{"formula": "tetrataenite (FeNi)", "case": "+2% biaxial strain in the (001) plane, other dimensions held", "xc": "DFT (PBEsol)", "softest optical mode frequency at q = 0 (negative if unstable) [cm⁻¹]": 201.8}
{"formula": "WO₃", "sg": "Pm3̄m, cubic", "case": "-1% biaxial strain in the (001) plane", "xc": "AM05", "softest optical mode frequency at q = 0 (negative if unstable) [cm⁻¹]": -305.4}